Computed values

clean (111) surface of rhodium, surface Rh atom (bonded to 9 Rh, and to C of the adsorbate; 0.1 Å above the adsorbate-free surface's top heavy atom) beside intact adsorbed CF3COOH, coverage 1.01 per nm² by RPBE ΔSCF on r2SCAN+rVV10 geometries (remark: its lab check passed, but had no case like this) -> binding energy of the Rh 3d5/2 photoemission line (zero at the Fermi level, calibrated using one measured line) 307.04 eV, rhodium 3d5/2 core-electron binding energy shift (ΔCEBE) from the same level in the substrate -0.18 eV